revPBE run on ordered Na3OBr0.5I0.5 in No. 123 finished: me* = 0.31 m_0
PBE run on ordered Hf0.25Ti0.75O2 in No. 10 (remark: doubtful) finished: me* = 0.92 m_0
PBEsol run on Na2CO3 in No. 12, (001) biaxial strain, ε = +3% finished: me* = 0.61 m_0
WC run on YScAl2N4 in No. 123 finished: me* = 0.27 m_0
r2SCAN run on SnWO5 in Cm, at 2.5 GPa finished: me* = 1.71 m_0
r2SCAN+D3(BJ) run on P4S5 in P21/m, +1.5% uniaxial strain along [001] (remark: doubtful) finished: me* = 0.87 m_0
r2SCAN+rVV10 run on ordered MoSe0.75S1.25 in No. 8, (100) biaxial strain, ε = -2.4% (remark: doubtful) finished: me* = 0.51 m_0
PBEsol run on Sc5GaN6 in No. 10 (remark: doubtful: the gap is so narrow that the bands may be inverted) finished: me* = 0.20 m_0
rev-vdW-DF2 run on GeBi4Te7 in No. 164, at 4 GPa (remark: doubtful) finished: me* = 0.10 m_0; vs experiment: GeBi4Te7 (P-3m1): electron mass = 0.27 m_e (conductivity mass, strongly degenerate n-type, reflectivity)
PBE+D4 run on CsLi2Sb in No. 225 finished: me* = 0.38 m_0
PBEsol run on ordered Hg0.5Zn0.5SnO3 in No. 146, (0001) biaxial strain, ε = +2.4% finished: me* = 0.10 m_0
GLLB-SC run on Ga4Al2P3Sb3 in P-4m2, +2.4% uniaxial strain along [110], other dimensions held finished: me* = 0.07 m_0